{"formula": "gaseous SrCp2", "case": "name: bis(cyclopentadienyl)strontium", "xc": "ωB97M-V//ωB97X-D3(BJ)", "Sr 5s contribution to the orbital occupied by the extra electron at the optimized anion geometry [%]": 57, "share of the attached electron's orbital in the relaxed anion not accounted for by the isolated atoms' occupied shells [%]": 40, "RMS radius of the excess-electron orbital in the relaxed anion [Å]": 3.9}
{"formula": "gaseous SrO", "case": "name: strontium monoxide", "xc": "ωB97M-V//ωB97X-D3(BJ)", "Sr 5s contribution to the orbital occupied by the extra electron at the optimized anion geometry [%]": 64, "share of the attached electron's orbital in the relaxed anion not accounted for by the isolated atoms' occupied shells [%]": 33, "RMS radius of the excess-electron orbital in the relaxed anion [Å]": 3.5}
{"formula": "gaseous Sr(allyl)", "case": "name: (allyl)strontium", "xc": "ωB97M-V//ωB97X-D3(BJ)", "Sr 5s contribution to the orbital occupied by the extra electron at the optimized anion geometry [%]": 87, "share of the attached electron's orbital in the relaxed anion not accounted for by the isolated atoms' occupied shells [%]": 10, "RMS radius of the excess-electron orbital in the relaxed anion [Å]": 3.1}